First-principles data

Within HSE06 hybrid DFT, F<sub>6</sub>MnTi (space group Fm-3m) (+1% uniaxial deformation along [111]) is found to have a calculated bandgap energy of 4.0 eV.
L21 Co<sub>2</sub>FeSn was studied in PBEsol+DMFT, where its calculated bandgap energy equals 0.0 eV.